{"formula": "Al₇PSb₆", "sg": "I-4m2", "xc": "WC", "theoretical band gap [eV]": 0.8}
{"formula": "CoNi₃Cu₂", "sg": "P3m1", "xc": "N12", "net moment [μB/atom]": 0.5}
{"formula": "Hg₂ZnSeTe₂", "sg": "P3m1", "xc": "MACE-MPA-0 (machine-learned potential)", "volume [Å³/atom]": 33}
{"formula": "CdI2-type vanadium ditelluride", "case": "-3% equibiaxial strain in (0001)", "xc": "DFT-LDA", "theoretical band gap [eV]": 0.0}